Computed values

## monoclinic NiFe (001) (space group P2/m), 14.4 Å film
EAM (force field) results
surface energy γ: 1.33 J m-2

## orthorhombic LiCaN (010) (space group Pnma), 3.6 Å film
PBEsol results
surface energy γ: 0.87 J m-2